Computed values

Within DD-RSH-CAM, Al5BN6 (space group P31m) (+2% uniaxial strain along [0001]) is found to have a theoretical energy gap of 6.68 eV. B1 BaO was studied in hybrid DFT (HSE06), where its theoretical energy gap equals 3.32 eV. Experiment gives it a band gap of 3.9 eV. AlBGa2Sb4 (space group I-42m) was studied in DFT (r2SCAN), where its theoretical energy gap equals 0.71 eV. BIn3N5Sc (space group R3m) was studied in DSH, where its theoretical energy gap equals 1.34 eV.